Compound & Symmetry & Functional & Cell volume per atom [Å³/atom] \\
\hline
hexagonal Ta$_3$Co$_3$B$_2$P & P$\bar{6}$ & r²SCAN & 11 \\